DFT results

Crystal	Symmetry	Case	observed	Functional	Remark	Result
AsInS	P21/m	silicon substituting for indium (Si_In), 1/8 substitution	-	hybrid DFT (HSE06)	-	calculated HOMO-LUMO gap 0.000 eV
Al4MgSr	P6/mmm	(10-10) surface, 8.0 Å thick film	-	optB88-vdW	doubtful	density of electronic states g(E) within roughly 0.2 eV on either side of the Fermi level 0.508 states/eV per atom
La2Zn5Al3	P-4m2	neutral La vacancy, 40-atom cell	-	r2SCAN+SOC	-	density of electronic states g(E) within roughly 0.4 eV on either side of the Fermi level 0.424 states/eV per atom
Se4VZr	P21	neutral zirconium self-interstitial (Zr_i), 24-atom cell, chemical potentials of the pure elements	-	AM05	doubtful: it includes the strain energy of another functional's geometry	E_form -1.69 eV
V6Au	-	(10-10) film, about 10 Å thick ({541} on the underlying cubic axes), with Nb for the outermost V	-	DFT (r2SCAN)	-	E_vac − E_F 4.15 eV
BaCaPbSe4Sr	P2/m	-	-	HLE17	doubtful	directionally averaged hole effective mass (harmonic mean) 0.649 m₀
Al2NbO8Ta	Cm	-	-	DFT (LDA)	doubtful: it includes the strain energy of another functional's geometry	formation energy from the elements -3.26 eV atom⁻¹
Se8TaZr3	C2/m	-	-	TM	-	density of electronic states g(E) within roughly 0.4 eV on either side of the Fermi level 0.322 states/eV per atom
Co2LiZr2	Immm	-	-	DFT-PBEsol	-	density of electronic states g(E) within roughly 0.4 eV on either side of the Fermi level 0.821 states/eV per atom
F3InLi	P-1	(010) surface, 9.5 Å thick film	-	DFT-PBEsol	-	specific surface energy 0.87 J/m²
Heusler GaNi2Zr	Fm-3m	-	band gap 0 eV (L2_1 Heusler, a metal, no gap)	rev-vdW-DF2	-	calculated band gap 0.00 eV
thallium metaperiodate (TlIO4)	I41/a	(001) surface, 12.6 Å thick film	-	DFT-PBEsol	-	E_vac − E_VBM 7.23 eV
Cr3N8W5	P3m1	titanium substituting for chromium (Ti_Cr) (site 1 of 3), 16.7% Ti-doped	-	DFT (r2SCAN)	-	avg. dopant–NN distance (4 neighbors) 2.013 angstrom; relative change in volume per atom -0.316 %
ordered In0.25Ga0.75Se	Pmm2	neutral vacant indium site (Va_In), 32-atom cell, chemical potentials of the pure elements	-	PET-OMAD-S (machine-learned potential)	doubtful: it includes the strain energy of another functional's geometry	E_form 1.88 eV
Cs3Rb3Bi2	P3m1	-	-	DFT-PBEsol	-	unit-cell edge length a 6.437 angstrom; unit-cell parameter c 11.72 angstrom; mass density 4.235 g/cm^3; avg. NN distance r_NN 3.801 angstrom; min. internuclear distance 3.717 angstrom
GePtS	Pca21	-	-	DFT-PBEsol	-	unit-cell edge length a 5.860 angstrom; cell length b 5.891 angstrom; unit-cell parameter c 5.835 angstrom; mass density 9.883 g/cm^3; avg. NN distance r_NN 2.372 angstrom; min. internuclear distance 2.338 angstrom